Simulation summary

At the PET-OMat-S (machine-learned potential) level, a silicon dopant on an aluminum site (Si_{Al}) in trigonal ordered In0.5Al0.5N (P3m1, no. 156) (1 of 9 replaced) shows a substitutional energy of 1.1 eV. According to PET-OMat-S (machine-learned potential), the neutral sulfur vacancy (V_{S}) (site 1 of 2) in monoclinic Ga8Te3Se3S2 (Pm, no. 6) (32-atom supercell, referenced to the pure elements) (remark: doubtful: it includes the strain energy of another functional's geometry) has an energy of formation of 2.9 eV. According to r2SCAN+rVV10, the (100) surface of orthorhombic SnAg3 (t_film = 9.8 Å) has a work function φ of 4.6 eV. According to GGA-PBEsol, D019 Mg0.75Cd0.25 has a DOS at the Fermi level of 0.393 states/eV per atom. At the LDA (VWN) level, the (110) surface of CsCl-type PdMg (t_film = 9.0 Å) (remark: doubtful: it includes the strain energy of another functional's geometry) shows a surface energy of 1.4 J/m^2. At the HSE06@PBE level, rhombohedral ordered Sn0.25Si0.75 (R3m, no. 160) shows a computed lowest direct band-gap energy E_dir of 0.810 eV. According to optB88-vdW, the neutral niobium vacancy (V_{Nb}) (3-fold site) in hexagonal AlNb3C2 (P6_3/mmc, no. 194) (48-atom supercell, referenced to the pure elements) (remark: doubtful: it includes the strain energy of another functional's geometry) has an energy of formation of 3.6 eV. According to PET-MAD-S 1.6 (machine-learned potential), tetragonal Mg2RbAsS (I-4m2, no. 119) has an atomic volume of 30 Å3/atom. At the r2SCAN+rVV10 level, hexagonal AlS (aluminum monosulfide) (P6_3mc, no. 186) shows a computed max. energy gap near E_F of 1.727 eV and a computed energy separation between the highest filled and lowest empty states of 1.727 eV. According to PW91, a lead dopant on an aluminum site (Pb_{Al}) in rhombohedral ordered Ga1.5Al0.5O3 (R3, no. 146) (1 of 4 replaced) has a largest local magnetic moment (spin contribution) of 0.223 μB. At the PET-OMat-S (machine-learned potential) level, tetragonal PtNiHf2Ge2 (P-4m2, no. 115) shows an elastic modulus C44 of 77.81 GPa and a highest Gamma-point phonon wavenumber of the calculated cell of 242.8 cm⁻¹. When TiSi2 (Fddd) is measured, the work function is 4 eV (approximate mid-value of reported values). According to r²SCAN, the (010) surface of TiSi2 (Immm) (15.4 Å film) has a work function φ of 4.4 eV.